Calculated properties

Q: What does DFT-PBEsol give for Ge on Ta's site at the 1/2⟨111⟩ 71° mixed dislocation in Ta (space group Im-3m) (Burgers vector 1/2⟨111⟩, line along ⟨111⟩, glide plane (110), one defect per 8.5 Å of line)?
A: The dNN(Ge) in the bulk is 2.83 angstrom and the Löwdin atomic charge on Ge (bulk) is -0.45 e.

Task: estimate the DFT-r2SCAN result for an O atom (bonded to 1 Ga and 2 Zn; 3.35 Å from the defect) at interstitial H (charge -1; as a hydroxyl; nearest metals Ga at 2.3 Å, Ga at 2.4 Å, In at 2.8 Å, In at 2.8 Å and Zn at 2.9 Å) in amorphous multicomponent oxide with In, Ga and Zn cations in a mole ratio of 1:1:2 (remark: not checked against measurements; a learned potential made the glass; it may ionize in a larger cell; metals trap two of the electrons, and in HSE06 such forms are almost never as stable as charge +1; includes a lasting rearrangement of the glass; without the cell's charged background, about 0.2 eV higher per unit of positive charge; with the core hole its sign may differ).
Answer: initial-state O 1s core-level binding energy shift relative to the O average in the defect-free film -0.37 eV and initial-state O 1s core-level binding energy shift relative to the same atom in the defect-free structure -0.07 eV

Task: estimate the r2SCAN+rVV10 result for an unsupported (101) nanosheet comprising 5 cationic layers of orthorhombic Pbcn-ZrO₂ (indexed on a 5.0 × 5.6 × 5.2 Å cell, bare) (remark: not checked against measurements; the Pbcn crystal isn't quite a minimum; it may have no barrier to the lower form; only metastable; the k-mesh can miss a band edge).
Answer: χ (from bulk CBM, face with higher E_vac) 1.53 eV and electron affinity E_vac − EC (bulk EC, lower of the two faces' vacuum levels) 1.16 eV

Task: estimate the HSE06-D3(BJ)//r2SCAN+rVV10 result for the etch step (*Si)2(*SiF)SiF + F(g) → (*Si)2SiF2 + *SiF• (F• breaking the Si-Si dimer bond; biaxially strained by +2%) on Si(100) 2×1 with both atoms of every dimer bearing one F (1.23 nm² cell) (remark: not checked against measurements).
Answer: reaction energy with the separated reactants as the zero of energy -3.89 eV